DFT results

Calculations on InGa₂Bi₃ (P3m1) ((0001) biaxial strain, ε = +1.6%) with PBEsol yield a unit-cell edge length a of 4.633 Å, a c lattice constant of 11.12 Å, a crystal density of 7.079 g/cm³, an average nearest-neighbor distance of 2.778 Å, a shortest Bi–neighbor distance in the first coordination shell of 2.743 Å and a longest Bi–neighbour distance in the first coordination sphere of 2.908 Å.
With GW (G₀W₀@PBE), we obtain for magnesium silicon nitride (R3m) a theoretical band-gap energy of 3.2 eV. When MgSiN2 (Pna21) is measured, the band gap is 5.6 eV (X-ray emission and absorption).